* V_O near the SiO₂/Si₀.₇₅Ge₀.₂₅(001) interface, Si₀.₇₅Ge₀.₂₅ strained to Si, 0.1 Å into the amorphous SiO2 from interface 1, total charge 0, reaction: Si-Si + H2O → Si-OH + H-Si: RPBE (remark: one path at one site in one model; not checked against measurements) ΔE‡ (forward) 1.51 eV, ETS − EFS 2.38 eV, energy difference between final and initial states, E_f − Ei -0.87 eV
* vacant O site near the boundary between non-crystalline SiO₂ and non-crystalline InGaZnO₄ (model 2), 5.4 Å into the amorphous SiO2 from interface 1, total charge 0, reaction: Si-Si + H2S → Si-SH + H-Si: HISS (remark: one path at one site in one model; an end point may not be fully relaxed; not checked against measurements) ΔE‡ (forward) 2.42 eV, ETS − EFS 1.94 eV, energy difference between final and initial states, E_f − Ei 0.48 eV
* C3≡Si• dangling bond near the SiO₂/4H-SiC(112̄0) interface, 0.8 Å into the 4H-SiC from interface 2, total charge 0, reaction: Si• + H2 → Si-H + H: HISS (remark: one path at one site in one model; the H2 is bound to the site; the same calculation in HSE06 missed its lab check) ΔE‡ (forward) 0.11 eV, ETS − EFS 0.10 eV, energy difference between final and initial states, E_f − Ei 0.01 eV
* a Si dangling bond (backed by three N) near the interface of Si3N4 on the polar faces of GaN, 1.0 Å into the amorphous Si3N4 from interface 2, the N face, (000-1), of GaN against Si3N4, total charge 0, reaction: Si-H + H2O → Si-OH + H2: HISS (remark: one path at one site in one model; not checked against measurements) ΔE‡ (forward) 2.04 eV, ETS − EFS 1.68 eV, energy difference between final and initial states, E_f − Ei 0.36 eV
* a regular In-O bond near the interface of amorphous Al2O3 on amorphous InGaZn4O7, 2.0 Å into the amorphous InGaZn4O7 from interface 2, total charge 0, reaction: In-O + H2O → In-OH + H-O: HISS (remark: one path at one site in one model; more than one step, with one saddle converged; not checked against measurements) ΔE‡ (forward) 0.52 eV, ETS − EFS 0.67 eV
* germanium dangling bond back-bonded to three oxygen atoms near the interface of GeO₂ with Ge(001), 3.7 Å into the amorphous GeO2 from interface 2, total charge +1, reaction: Ge-H + H on an anion → bare Ge + H2: HISS (remark: one path at one site in one model; not checked against measurements) ΔE‡ (forward) 1.55 eV, ETS − EFS 0.03 eV, energy difference between final and initial states, E_f − Ei 1.53 eV
* As dangling bond with one As, one Ga and one In back-bond near the Al₂O₃/As-terminated In₀.₅Ga₀.₅As(001) interface, 1.4 Å into the In0.5Ga0.5As from interface 2, the lower As-terminated (001) face of In0.5Ga0.5As against Al2O3, total charge 0, reaction: among the atoms of As• + HF, a step that breaks As-H and forms As-H: LC-ωPBE (remark: one path at one site in one model; a more direct path may be much lower; the dangling bond's spin starts on another atom; more than one step, with one saddle converged; not checked against measurements) ΔE‡ (forward) 2.92 eV
* O vacancy near the interface of a HfO₂ and SiO₂ bilayer on Si(001), HfO₂ outermost, 2.6 Å into the amorphous SiO2 from interface 1, the upper (001) face of Si against SiO2, total charge 0, reaction: among the atoms of Si-Si + HF, a step that breaks F-H and forms Hf-O, O-Hf, Si-H and Si-F: r2SCAN+rVV10 (remark: one path at one site in one model; a more direct path may be much lower; the reactants have a lower arrangement; not checked against measurements) ΔE‡ (forward) 0.72 eV
* SiO₂ on Si(001), model 3, Si dangling bond (backed by three Si, a model of the Pb1 centre) near the interface, 1.0 Å into the Si from interface 1, total charge 0, reaction: Si• + H2 → Si-H + H: r2SCAN+rVV10 (remark: one path at one site in one model; the same calculation in HSE06 missed its lab check) ΔE‡ (forward) 1.22 eV, ETS − EFS 0.08 eV, energy difference between final and initial states, E_f − Ei 1.14 eV
* O vacancy near the amorphous Al₂O₃/amorphous In₃GaZn₂O₈ interface, 5.1 Å into the amorphous Al2O3 from interface 2, total charge +1, reaction: H in the O vacancy → the vacancy + H on a nearby anion: HISS (remark: one path at one site in one model; not checked against measurements) ΔE‡ (forward) 2.49 eV, ETS − EFS 0.85 eV, energy difference between final and initial states, E_f − Ei 1.64 eV
* Si dangling bond (backed by one Ge, one O and one Si) near the interface of HfO₂/SiO₂ on Si₀.₇₅Ge₀.₂₅(001) strained to Si, 0.6 Å into the Si0.75Ge0.25 from interface 1, the upper (001) face of Si0.75Ge0.25 against SiO2, total charge 0, reaction: Si-H → H in one of that atom's back bonds: HISS (remark: one path at one site in one model; the same calculation in HSE06 missed its lab check) ΔE‡ (forward) 2.43 eV, ETS − EFS 0.07 eV, energy difference between final and initial states, E_f − Ei 2.36 eV
* O vacancy near the amorphous HfO₂/amorphous In₃GaZn₂O₈ interface, 0.5 Å into the amorphous In3GaZn2O8 from interface 2, total charge +1, reaction: H in the O vacancy → the vacancy + H on a nearby anion: HISS (remark: one path at one site in one model; not checked against measurements) ΔE‡ (forward) 1.68 eV
* N(Si)2 dangling-bond defect near the interfaces of Si₃N₄ with the polar faces of Al₀.₂₅Ga₀.₇₅N, 5.5 Å into the amorphous Si3N4 from interface 1, the metal face, (0001), of Al0.25Ga0.75N against Si3N4, total charge 0, reaction: N• + H2 → N-H + H: r2SCAN+rVV10 (remark: one path at one site in one model; the released atom ends up bonded, not free; the start is hardly a minimum; not checked against measurements) ΔE‡ (forward) 0.03 eV, energy difference between final and initial states, E_f − Ei -1.05 eV
* As_2O≡Ga• centre near the interface of Al₂O₃ on Ga-terminated GaAs(001), 0.5 Å into the GaAs from interface 2, the lower cation-terminated (001) face of GaAs against Al2O3, total charge 0, reaction: Ga-H → bare Ga + H in a nearby bond: r2SCAN (remark: one path at one site in one model; not checked against measurements) ΔE‡ (forward) 2.50 eV, ETS − EFS 0.24 eV, energy difference between final and initial states, E_f − Ei 2.26 eV